DFT results

rev-vdW-DF2//r2SCAN+rVV10 run on α-cristobalite SiO2(101) with 4.9 single silanols per nm², etch step (*CH2)(*O)2SiF + HF(g) + NH3(g) → (*CH2)(*O)SiF2 + *OH + NH3(g) (HF breaking the Si-O back bond, with NH3 as the proton's relay; CH2 in place of one of the site's O neighbours), 1.63 nm² cell (remark: not checked against measurements; a lower adsorbed state, with the proton already passed, may exist) finished: E_coads (both molecules before reaction, negative when bound) = -1.50 eV
RPBE//r2SCAN+rVV10 run on silicon (100)-(2×1) with a single hydrogen on each dimer atom, etch step (*Ge)2(*GeH)SiF + HF(g) + H2O(g) → (*Ge)2SiF2 + *GeH2 + H2O(g) (HF breaking the Si-Ge dimer bond, with H2O as the proton's relay; Ge in place of three of the site's Si neighbours), A = 1.18 nm² per surface cell (remark: not checked against measurements) finished: E_coads of both molecules before reaction (negative if bound) = -0.28 eV, ΔE_rxn (separated reactants → separated products) = -0.83 eV, ΔE from separated reactants to adsorbed products, prior to desorption = -0.76 eV, reaction energy of the product desorption step = -0.07 eV